Simulation summary

Q: What does r2SCAN+rVV10 give for a single Li adatom on free-standing monolayer h-BN with one B monovacancy under 4% biaxial tensile strain (adsorbed state, relaxed)?
A: The Bader charge on the Li atom is 0.90 e, the Hirshfeld magnetic moment of Li is 0.02 Bohr magnetons, the total magnetisation is 2 Bohr magnetons and the shortest Li–N distance d_min is 1.99 Å.

Q: What does r²SCAN give for the lithium-lithium pair (Li(Zn)–Liᵢ) in wurtzite ZnO (charge 0, atom: Li with 4 O at 1.82 to 2.04 Å, 1 Li at 2.07 Å and 3 Zn at 2.45 to 2.54 Å, part of the defect)?
A: The QTAIM atomic charge of Li in the ground state is 0.84 e.

Q: What does r²SCAN give for an added Li atom in a-Ti₄₇N₃₃O₂₀ (optimized from starting points in the largest free-volume pockets, avg. over sites) (remark: a learned potential made the glass)?
A: The QTAIM charge of Li at the equilibrium position is 0.87 e, the VB(Li), relaxed site is 2.9 Å^3, the atomic magnetic moment of Li at a local energy minimum is 0 Bohr magnetons and the equilibrium distance between Li and the closest atom is 1.90 Å.

Q: What does r²SCAN give for the lithium-scandium pair (Li(Al)–Sc(Al)) in wurtzite AlN in P6₃mc (charge -2, atom: Li with 4 N at 2.00 to 2.06 Å, part of the defect)?
A: The QTAIM atomic charge of Li in the ground state is 0.83 e.

Task: estimate the r²SCAN result for an added Li atom in a-W₂C (optimized from starting points in the largest free-volume pockets, avg. over sites) (remark: a learned potential made the glass).
Answer: net atomic charge of Li from Bader analysis, saddle point of the easiest hop 0.80 e, Bader volume of Li at the saddle point of the lowest-barrier hop 2.5 Å^3, local magnetic moment of Li at the transition state of the lowest-barrier jump 0 Bohr magnetons and nearest-neighbor distance of Li at the saddle point of the lowest-barrier hop 1.95 Å

Task: estimate the r2SCAN (VASP) result for Li interstitial at the (111) intrinsic stacking fault in cubic C in Fd3̄m (defect charge of +1).
Answer: Q_Bader(Li), lowest-energy fault site 0.8 e, d_min(Li–C) at the minimum-energy site in the fault 1.721 Å, Bader charge of Li far from the fault 0.8 e and smallest lithium–carbon separation well away from the fault 1.628 Å

Q: What does r²SCAN give for the aluminum-lithium pair (Al(Ga)–Li(Ga)) in β-Ga₂O₃ (charge -2, on the Ga site with 6 O at 1.94 to 2.07 Å, atom: Li with 6 O at 1.97 to 2.29 Å, part of the defect)?
A: The QTAIM atomic charge of Li in the ground state is 0.87 e.